We ran r²SCAN+D3(BJ) on zincblende zinc sulfide (F-43m) and found that its energy relative to the P63mc (form 1) structure is -1.45 meV/atom.

We ran GFN1-xTB (tight binding) on moissanite-6H (silicon carbide) (initially P63mc, polymorph 2) and found that its energy relative to the P63mc (form 1) structure is 3.52 meV/atom.